Li2ClI [R-3m] / RPBE / volume per atom 24 A^3/atom
NiCo$_{3}$Si$_{8}$ [I4/mmm], (001) plane strained biaxially by +2% / PBEsol / calculated electronic band gap 0.0 eV
NbCrS$_{4}$ [P$\bar{6}$m2], under biaxial strain of +1% in the (0001) plane, other dimensions fixed / revTPSS (remark: doubtful) / electronic density of states near the Fermi level (within about 0.2 eV) 0.515 states/eV per atom
K$_{2}$SeBr$_{6}$ [Fm$\bar{3}$m], uniaxial [110] strain of +1%, laterally clamped / LDA (remark: doubtful) / m$_{e}$* 0.27 m₀